Computed values

Q: What does DFT-r2SCAN give for an ordered alloy formed by replacing 1 out of every 16 Mo atoms with Au in Mo in #229 (neutral Mo15Au supercell, space group Pm-3m, uniaxial tension along [100], transverse stresses relaxed)?
A: The interatomic distance for the most elongated Mo–Mo neighbor pair under 11.2% tensile strain is 3.662 Å, the interatomic distance for the most elongated Mo–Mo neighbor pair under 12.5% tensile strain is 3.716 Å and the interatomic distance for the most elongated Mo–Mo neighbor pair under 15% tensile strain is 3.818 Å.